Simulation summary

At the r2SCAN level, Nb₂CrMn₃Ru₆ (C2/m, no. 12) (remark: doubtful: it includes the strain energy of another functional's geometry) shows an E_mix (ref. NbMnRu₂ and CrMnRu₂, both P4/mmm) of 2.538 meV/atom.